Simulation summary

DFT-PBE gives cubic HoFe4As12 (#204) an E_f of -0.35 eV per atom.
AM05 gives hexagonal CaCdGe (#189) (remark: doubtful: it includes the strain energy of another functional's geometry) an E_f of -0.55 eV per atom.
DFT (LDA) gives hexagonal ScBN2 (#187) an E_f of -0.42 eV per atom.
SevenNet-0 (machine-learned potential) predicts that rhombohedral Mg2TiSnO6 (#146) has an E_f of -2.54 eV per atom.
SCAN predicts that orthorhombic IrAuGe2 (#31) has an E_f of -0.16 eV per atom.
SevenNet-l3i5 (machine-learned potential) gives rock-salt HfC (#225) an E_f of -1.00 eV per atom. As measured, it has a formation enthalpy of -55 kcal/mol (cubic face-centered).
PET-OMAD-S (machine-learned potential) gives In5GaN6 (P31m) an E_f of -0.10 eV per atom.
PET-OMat-S (machine-learned potential) gives CoCu3 (Pmm2) an E_f of 0.13 eV per atom.
DFT-PBEsol predicts that tetragonal Ag2AlInTe4 (#82) has an E_f of -0.26 eV per atom.
DFT-PBE predicts that orthorhombic Co3Ag2B2 (#55) has an E_f of 0.23 eV per atom.
PET-OMat-S+D3(BJ) (machine-learned potential) gives monoclinic LaSc5GaN7 (#8) an E_f of -1.66 eV per atom.
DFT-PBEsol predicts that Cu3Co3O8 (R-3m) (remark: doubtful) has an E_f of -0.81 eV per atom.
SevenNet-l3i5 (machine-learned potential) gives ScGaN2 (C2/m) an E_f of -0.99 eV per atom.
MACE-MPA-0+D3(BJ) (machine-learned potential) gives Mg3Zn5O8 (Pm) an E_f of -2.02 eV per atom.
PBE+D3 gives B1 SrO an E_f of -2.80 eV per atom. In experiments on SrO (Fm-3m), the formation enthalpy is -3.068 eV/atom (NaCl type, 298 K).
vdW-DF predicts that TiTaO4 (Pmn21) has an E_f of -3.09 eV per atom.
PET-OMat-S (machine-learned potential) predicts that rhombohedral ordered CdS0.5Te0.5 (#166) has an E_f of -0.35 eV per atom.
PBE+D3(BJ) gives tetragonal ordered Cd0.25Hg0.75I2 (#111) an E_f of -0.63 eV per atom.
DFT-PBEsol predicts that tetragonal GeBiAsTe4 (#119) has an E_f of 0.03 eV per atom.
MS2 predicts that Ti2N2ClBr (Pmm2) (remark: doubtful: it includes the strain energy of another functional's geometry) has an E_f of -1.59 eV per atom.
SevenNet-0+D3(BJ) (machine-learned potential) gives thenardite (Na2SO4) (#70) an E_f of -1.95 eV per atom. Experimentally, it has a formation enthalpy of -328.3 kcal/mol (298 K).
DFT-r2SCAN predicts that rhombohedral LaTiAl2O6 (#155) (remark: doubtful: it includes the strain energy of another functional's geometry) has an E_f of -3.28 eV per atom.
DFT-PBE predicts that orthorhombic ordered Ta0.5Nb0.5O2 (#65) (remark: doubtful: it includes the strain energy of another functional's geometry) has an E_f of -2.60 eV per atom.
BLYP predicts that Fe2Sn (Cmmm) (remark: doubtful: it includes the strain energy of another functional's geometry) has an E_f of 0.52 eV per atom.
PBE+U predicts that trigonal BaBe2V2O8 (#164) has an E_f of -2.83 eV per atom.
DFT-PBE predicts that tetragonal Nb4VN5 (#139) has an E_f of -0.96 eV per atom.
PBE+D3(BJ) gives Bi2O3 (P42/mcm) (remark: doubtful: it includes the strain energy of another functional's geometry) an E_f of -1.07 eV per atom. As measured, Bi2O3 (P21/c) has a formation enthalpy of -138 kcal/mol (298 K).
DFT-PBEsol gives rhombohedral Cd2AsCl (#166) (remark: doubtful: it includes the strain energy of another functional's geometry) an E_f of -0.31 eV per atom.
DFT-PBE gives NbZr2N3 (P-3m1) an E_f of -1.51 eV per atom.
DFT-PBEsol gives YLuSi2O7 (C2/m) an E_f of -3.32 eV per atom.
DFT-PBEsol predicts that orthorhombic Be3ZnO4 (#38) (remark: doubtful: it includes the strain energy of another functional's geometry) has an E_f of -2.33 eV per atom.
RPBE predicts that trigonal PbGeSi4 (#156) has an E_f of 0.21 eV per atom.